{"compound": "Ta2NbO6", "space_group": "P4_2/mnm", "system": "(001) surface plane, 13.0 Å thick", "method": "GGA-PBEsol", "E_surf [J/m^2]": 1.83}
{"compound": "Zr4AgZn", "space_group": "P4/mmm", "system": "(110) surface, 6.9 Å film", "method": "HSE", "remark": "doubtful: it includes the strain energy of another functional's geometry", "E_surf [J/m^2]": 1.83}
{"compound": "LaNiAl4Ge2", "space_group": "R-3m", "system": "(10-10) surface plane, 4.7 Å thick", "method": "PET-OMat-S (machine-learned potential)", "E_surf [J/m^2]": 1.09}
{"compound": "Mg3Pd2Ag3", "space_group": "P-62m", "system": "(10-10) surface, 12.6 Å film", "method": "optB88-vdW", "remark": "doubtful: it includes the strain energy of another functional's geometry", "E_surf [J/m^2]": 1.24}
{"compound": "CrRu2", "space_group": "C2/m", "system": "(001) surface plane, 6.0 Å thick", "method": "LDA", "remark": "doubtful: it includes the strain energy of another functional's geometry", "E_surf [J/m^2]": 3.81}
{"compound": "MgLa2Y", "space_group": "I-4m2", "system": "(100) surface plane, 9.9 Å thick", "method": "SevenNet-l3i5 (machine-learned potential)", "E_surf [J/m^2]": 0.42}
{"compound": "Ag2CuInS4", "space_group": "I-4", "system": "(100) surface plane, 5.6 Å thick", "method": "HSEsol", "remark": "doubtful: it includes the strain energy of another functional's geometry", "E_surf [J/m^2]": 0.21}
{"compound": "Co3Cu2", "space_group": "R-3m", "system": "(10-11) surface plane, 8.5 Å thick", "method": "GGA-PBEsol", "E_surf [J/m^2]": 2.50}
{"compound": "Hf2Nb2Zn", "space_group": "I4/mmm", "system": "(110) surface plane, 9.4 Å thick", "method": "HSE", "remark": "doubtful: it includes the strain energy of another functional's geometry", "E_surf [J/m^2]": 2.01}
{"compound": "Zr4PtCu", "space_group": "I422", "system": "(100) surface plane, 13.3 Å thick", "method": "GGA-PBEsol", "E_surf [J/m^2]": 1.97}
{"compound": "AuSnSb2", "space_group": "Cmmm", "system": "(100) surface, 8.8 Å film", "method": "HSE", "remark": "doubtful: it includes the strain energy of another functional's geometry", "E_surf [J/m^2]": 0.46}
{"compound": "LaSb", "space_group": "P4/mmm", "system": "(110) surface plane, 8.8 Å thick", "method": "r²SCAN", "E_surf [J/m^2]": 0.72}